## alpha-MgPd<sub>3</sub> (I4/mmm, No. 139), r2SCAN-relaxed structure
PBEsol + Boltzmann transport with a constant mean free path results
remark: not checked against measurements
transverse orbital magnetoresistance Δρ/ρ (averaged over three axes, with field times mean free path at 100 T nm): 2.7 %
transverse orbital magnetoresistance Δρ/ρ (averaged over three axes, with field times mean free path at 1000 T nm): 59 %
longitudinal orbital magnetoresistance Δρ/ρ (averaged over three axes, with field times mean free path at 100 T nm): 1.2 %
longitudinal orbital magnetoresistance Δρ/ρ (averaged over three axes, with field times mean free path at 1000 T nm): 19 %

## NbNiTe<sub>5</sub> (Cmcm, No. 63), r2SCAN-optimized geometry with lattice parameters a < b < c
LAK + Boltzmann transport with a constant mean free path results
remark: not checked against measurements; without dispersion, so weakly bound layers or chains may lie too far apart
transverse orbital magnetoresistance Δρ/ρ (averaged over three axes, with field times mean free path at 100 T nm): 2.8 %
transverse orbital magnetoresistance Δρ/ρ (averaged over three axes, with field times mean free path at 1000 T nm): 68 %
longitudinal orbital magnetoresistance Δρ/ρ (averaged over three axes, with field times mean free path at 100 T nm): 0.94 %
longitudinal orbital magnetoresistance Δρ/ρ (averaged over three axes, with field times mean free path at 1000 T nm): 12 %

## In<sub>5</sub>Bi<sub>3</sub> (I4/mcm, No. 140), r2SCAN-relaxed structure
PBEsol + Boltzmann transport with a constant mean free path results
remark: not checked against measurements; without dispersion, so weakly bound layers or chains may lie too far apart
transverse orbital magnetoresistance Δρ/ρ (averaged over three axes, with field times mean free path at 100 T nm): 11 %
transverse orbital magnetoresistance Δρ/ρ (averaged over three axes, with field times mean free path at 1000 T nm): 190 %
longitudinal orbital magnetoresistance Δρ/ρ (averaged over three axes, with field times mean free path at 100 T nm): 6.6 %
longitudinal orbital magnetoresistance Δρ/ρ (averaged over three axes, with field times mean free path at 1000 T nm): 62 %

## Zr<sub>5</sub>AlPb<sub>3</sub> (P6<sub>3</sub>/mcm, No. 193), r2SCAN-relaxed structure
HSE06 + Boltzmann transport with a constant mean free path results
remark: not checked against measurements
transverse orbital magnetoresistance Δρ/ρ (averaged over three axes, with field times mean free path at 100 T nm): 4.0 %
transverse orbital magnetoresistance Δρ/ρ (averaged over three axes, with field times mean free path at 1000 T nm): 77 %
longitudinal orbital magnetoresistance Δρ/ρ (averaged over three axes, with field times mean free path at 100 T nm): 1.6 %
longitudinal orbital magnetoresistance Δρ/ρ (averaged over three axes, with field times mean free path at 1000 T nm): 24 %

## NiGe2 (Cmce), r2SCAN structure, axes c < b < a
r²SCAN + Boltzmann transport with a constant mean free path results
remark: not checked against measurements
transverse orbital magnetoresistance Δρ/ρ (averaged over three axes, with field times mean free path at 100 T nm): 2.3 %
transverse orbital magnetoresistance Δρ/ρ (averaged over three axes, with field times mean free path at 1000 T nm): 55 %
longitudinal orbital magnetoresistance Δρ/ρ (averaged over three axes, with field times mean free path at 100 T nm): 0.87 %
longitudinal orbital magnetoresistance Δρ/ρ (averaged over three axes, with field times mean free path at 1000 T nm): 15 %

## Heusler CuAuZn2 (Fm-3m), r2SCAN structure
r²SCAN+SOC + Boltzmann transport with a constant mean free path results
remark: not checked against measurements; the lattice has imaginary phonons at 295 K in one or more functionals
transverse orbital magnetoresistance Δρ/ρ (averaged over three axes, with field times mean free path at 100 T nm): 0.38 %
transverse orbital magnetoresistance Δρ/ρ (averaged over three axes, with field times mean free path at 1000 T nm): 16 %
longitudinal orbital magnetoresistance Δρ/ρ (averaged over three axes, with field times mean free path at 100 T nm): 0.19 %
longitudinal orbital magnetoresistance Δρ/ρ (averaged over three axes, with field times mean free path at 1000 T nm): 8.8 %

## SrNb<sub>4</sub>O<sub>6</sub> (P4/mmm, No. 123), r2SCAN-relaxed structure
r²SCAN+SOC + Boltzmann transport with a constant mean free path results
remark: not checked against measurements
transverse orbital magnetoresistance Δρ/ρ (averaged over three axes, with field times mean free path at 100 T nm): 1.7 %
transverse orbital magnetoresistance Δρ/ρ (averaged over three axes, with field times mean free path at 1000 T nm): 89 %
longitudinal orbital magnetoresistance Δρ/ρ (averaged over three axes, with field times mean free path at 100 T nm): 1.0 %
longitudinal orbital magnetoresistance Δρ/ρ (averaged over three axes, with field times mean free path at 1000 T nm): 18 %

## La<sub>2</sub>Ir<sub>7</sub> (R-3m, No. 166), r2SCAN-relaxed structure
HSE06 + Boltzmann transport with a constant mean free path results
remark: not checked against measurements
transverse orbital magnetoresistance Δρ/ρ (averaged over three axes, with field times mean free path at 100 T nm): 4.1 %
transverse orbital magnetoresistance Δρ/ρ (averaged over three axes, with field times mean free path at 1000 T nm): 86 %
longitudinal orbital magnetoresistance Δρ/ρ (averaged over three axes, with field times mean free path at 100 T nm): 1.8 %
longitudinal orbital magnetoresistance Δρ/ρ (averaged over three axes, with field times mean free path at 1000 T nm): 23 %

## Ag<sub>3</sub>Sb (Pmmn, No. 59), at the r2SCAN equilibrium geometry, lattice constants ordered a < c < b
r²SCAN + Boltzmann transport with a constant mean free path results
remark: not checked against measurements
transverse orbital magnetoresistance Δρ/ρ (averaged over three axes, with field times mean free path at 100 T nm): 3.9 %
transverse orbital magnetoresistance Δρ/ρ (averaged over three axes, with field times mean free path at 1000 T nm): 100 %
longitudinal orbital magnetoresistance Δρ/ρ (averaged over three axes, with field times mean free path at 100 T nm): 1.6 %
longitudinal orbital magnetoresistance Δρ/ρ (averaged over three axes, with field times mean free path at 1000 T nm): 27 %

## Pt<sub>3</sub>Tl<sub>2</sub> (P6<sub>3</sub>/mmc, No. 194), r2SCAN-relaxed structure
PBEsol + Boltzmann transport with a constant mean free path results
remark: not checked against measurements
transverse orbital magnetoresistance Δρ/ρ (averaged over three axes, with field times mean free path at 100 T nm): 2.6 %
transverse orbital magnetoresistance Δρ/ρ (averaged over three axes, with field times mean free path at 1000 T nm): 87 %
longitudinal orbital magnetoresistance Δρ/ρ (averaged over three axes, with field times mean free path at 100 T nm): 0.68 %
longitudinal orbital magnetoresistance Δρ/ρ (averaged over three axes, with field times mean free path at 1000 T nm): 12 %

## LiAg (I41/amd), r2SCAN structure
r²SCAN+SOC + Boltzmann transport with a constant mean free path results
remark: not checked against measurements; the lattice has imaginary phonons at 295 K in one or more functionals
transverse orbital magnetoresistance Δρ/ρ (averaged over three axes, with field times mean free path at 100 T nm): 0.85 %
transverse orbital magnetoresistance Δρ/ρ (averaged over three axes, with field times mean free path at 1000 T nm): 25 %
longitudinal orbital magnetoresistance Δρ/ρ (averaged over three axes, with field times mean free path at 100 T nm): 0.46 %
longitudinal orbital magnetoresistance Δρ/ρ (averaged over three axes, with field times mean free path at 1000 T nm): 16 %

## Lu<sub>5</sub>Ni<sub>2</sub>In<sub>4</sub> (Pbam, No. 55), structure optimized with r2SCAN, axes chosen so that b > a > c
LAK + Boltzmann transport with a constant mean free path results
remark: not checked against measurements
transverse orbital magnetoresistance Δρ/ρ (averaged over three axes, with field times mean free path at 100 T nm): 3.0 %
transverse orbital magnetoresistance Δρ/ρ (averaged over three axes, with field times mean free path at 1000 T nm): 58 %
longitudinal orbital magnetoresistance Δρ/ρ (averaged over three axes, with field times mean free path at 100 T nm): 1.2 %
longitudinal orbital magnetoresistance Δρ/ρ (averaged over three axes, with field times mean free path at 1000 T nm): 15 %

## LiBi (P4/mmm, No. 123), r2SCAN-relaxed structure
r²SCAN+SOC + Boltzmann transport with a constant mean free path results
remark: not checked against measurements
transverse orbital magnetoresistance Δρ/ρ (averaged over three axes, with field times mean free path at 100 T nm): 0.78 %
transverse orbital magnetoresistance Δρ/ρ (averaged over three axes, with field times mean free path at 1000 T nm): 29 %
longitudinal orbital magnetoresistance Δρ/ρ (averaged over three axes, with field times mean free path at 100 T nm): 0.14 %
longitudinal orbital magnetoresistance Δρ/ρ (averaged over three axes, with field times mean free path at 1000 T nm): 5.0 %

## CsAgCl<sub>3</sub> (I4/mmm, No. 139), r2SCAN-relaxed structure
r²SCAN+SOC + Boltzmann transport with a constant mean free path results
remark: not checked against measurements; without dispersion, so weakly bound layers or chains may lie too far apart
transverse orbital magnetoresistance Δρ/ρ (averaged over three axes, with field times mean free path at 100 T nm): 1.5 %
transverse orbital magnetoresistance Δρ/ρ (averaged over three axes, with field times mean free path at 1000 T nm): 53 %
longitudinal orbital magnetoresistance Δρ/ρ (averaged over three axes, with field times mean free path at 100 T nm): 0.35 %
longitudinal orbital magnetoresistance Δρ/ρ (averaged over three axes, with field times mean free path at 1000 T nm): 6.8 %

## ScPt2In (Fm-3m), r2SCAN structure
r²SCAN + Boltzmann transport with a constant mean free path results
remark: not checked against measurements; the lattice has imaginary phonons at 295 K in one or more functionals
transverse orbital magnetoresistance Δρ/ρ (averaged over three axes, with field times mean free path at 100 T nm): 1.2 %
transverse orbital magnetoresistance Δρ/ρ (averaged over three axes, with field times mean free path at 1000 T nm): 32 %
longitudinal orbital magnetoresistance Δρ/ρ (averaged over three axes, with field times mean free path at 100 T nm): 0.38 %
longitudinal orbital magnetoresistance Δρ/ρ (averaged over three axes, with field times mean free path at 1000 T nm): 8.9 %

## TiNiSi-type LaPtSn (Pnma, No. 62), structure optimized with r2SCAN, axes chosen so that c > a > b
HSE06 + Boltzmann transport with a constant mean free path results
remark: not checked against measurements
transverse orbital magnetoresistance Δρ/ρ (averaged over three axes, with field times mean free path at 100 T nm): 2.4 %
transverse orbital magnetoresistance Δρ/ρ (averaged over three axes, with field times mean free path at 1000 T nm): 49 %
longitudinal orbital magnetoresistance Δρ/ρ (averaged over three axes, with field times mean free path at 100 T nm): 1.2 %
longitudinal orbital magnetoresistance Δρ/ρ (averaged over three axes, with field times mean free path at 1000 T nm): 23 %

## LiPt<sub>3</sub>B (P-62m, No. 189), r2SCAN-relaxed structure
LAK + Boltzmann transport with a constant mean free path results
remark: not checked against measurements
transverse orbital magnetoresistance Δρ/ρ (averaged over three axes, with field times mean free path at 100 T nm): 2.5 %
transverse orbital magnetoresistance Δρ/ρ (averaged over three axes, with field times mean free path at 1000 T nm): 62 %
longitudinal orbital magnetoresistance Δρ/ρ (averaged over three axes, with field times mean free path at 100 T nm): 1.2 %
longitudinal orbital magnetoresistance Δρ/ρ (averaged over three axes, with field times mean free path at 1000 T nm): 26 %

## Pb2BiAuTe2S3 (Pmmn), r2SCAN structure, axes a < c < b
r²SCAN + Boltzmann transport with a constant mean free path results
remark: not checked against measurements; without dispersion, so weakly bound layers or chains may lie too far apart
transverse orbital magnetoresistance Δρ/ρ (averaged over three axes, with field times mean free path at 100 T nm): 1.5 %
transverse orbital magnetoresistance Δρ/ρ (averaged over three axes, with field times mean free path at 1000 T nm): 70 %
longitudinal orbital magnetoresistance Δρ/ρ (averaged over three axes, with field times mean free path at 100 T nm): 0.30 %
longitudinal orbital magnetoresistance Δρ/ρ (averaged over three axes, with field times mean free path at 1000 T nm): 3.3 %

## gamma''-NbNi3 (I4/mmm), r2SCAN structure
HSE06 + Boltzmann transport with a constant mean free path results
remark: not checked against measurements
transverse orbital magnetoresistance Δρ/ρ (averaged over three axes, with field times mean free path at 100 T nm): 0.22 %
transverse orbital magnetoresistance Δρ/ρ (averaged over three axes, with field times mean free path at 1000 T nm): 14 %
longitudinal orbital magnetoresistance Δρ/ρ (averaged over three axes, with field times mean free path at 100 T nm): 0.17 %
longitudinal orbital magnetoresistance Δρ/ρ (averaged over three axes, with field times mean free path at 1000 T nm): 11 %

## half-Heusler MgNiBi, r2SCAN-relaxed structure
PBEsol + Boltzmann transport with a constant mean free path results
remark: not checked against measurements
transverse orbital magnetoresistance Δρ/ρ (averaged over three axes, with field times mean free path at 100 T nm): 0.78 %
transverse orbital magnetoresistance Δρ/ρ (averaged over three axes, with field times mean free path at 1000 T nm): 21 %
longitudinal orbital magnetoresistance Δρ/ρ (averaged over three axes, with field times mean free path at 100 T nm): 1.0 %
longitudinal orbital magnetoresistance Δρ/ρ (averaged over three axes, with field times mean free path at 1000 T nm): 20 %

## ScRh3 (Pm-3m), r2SCAN structure
r²SCAN + Boltzmann transport with a constant mean free path results
remark: not checked against measurements
transverse orbital magnetoresistance Δρ/ρ (averaged over three axes, with field times mean free path at 100 T nm): 0.99 %
transverse orbital magnetoresistance Δρ/ρ (averaged over three axes, with field times mean free path at 1000 T nm): 33 %
longitudinal orbital magnetoresistance Δρ/ρ (averaged over three axes, with field times mean free path at 100 T nm): 0.35 %
longitudinal orbital magnetoresistance Δρ/ρ (averaged over three axes, with field times mean free path at 1000 T nm): 4.0 %

## Zr3Al3C5 (P63/mmc), r2SCAN structure
PBEsol + Boltzmann transport with a constant mean free path results
remark: not checked against measurements
transverse orbital magnetoresistance Δρ/ρ (averaged over three axes, with field times mean free path at 100 T nm): 0.77 %
transverse orbital magnetoresistance Δρ/ρ (averaged over three axes, with field times mean free path at 1000 T nm): 46 %
longitudinal orbital magnetoresistance Δρ/ρ (averaged over three axes, with field times mean free path at 100 T nm): 0.024 %
longitudinal orbital magnetoresistance Δρ/ρ (averaged over three axes, with field times mean free path at 1000 T nm): 0.84 %

## BaPtGe<sub>3</sub> (I4mm, No. 107), r2SCAN-relaxed structure
PBEsol + Boltzmann transport with a constant mean free path results
remark: not checked against measurements
transverse orbital magnetoresistance Δρ/ρ (averaged over three axes, with field times mean free path at 100 T nm): 1.6 %
transverse orbital magnetoresistance Δρ/ρ (averaged over three axes, with field times mean free path at 1000 T nm): 41 %
longitudinal orbital magnetoresistance Δρ/ρ (averaged over three axes, with field times mean free path at 100 T nm): 0.72 %
longitudinal orbital magnetoresistance Δρ/ρ (averaged over three axes, with field times mean free path at 1000 T nm): 14 %

## Ca3Pd2 (R-3), r2SCAN structure
r²SCAN + Boltzmann transport with a constant mean free path results
remark: not checked against measurements
transverse orbital magnetoresistance Δρ/ρ (averaged over three axes, with field times mean free path at 100 T nm): 3.7 %
transverse orbital magnetoresistance Δρ/ρ (averaged over three axes, with field times mean free path at 1000 T nm): 91 %
longitudinal orbital magnetoresistance Δρ/ρ (averaged over three axes, with field times mean free path at 100 T nm): 2.2 %
longitudinal orbital magnetoresistance Δρ/ρ (averaged over three axes, with field times mean free path at 1000 T nm): 44 %